According to GGA-PBEsol, PbHgSSe in Pmm2 (at 3 GPa) has a longest distance from Pb to its first shell of neighbours of 2.887 Å and a change in volume of -7.554 %.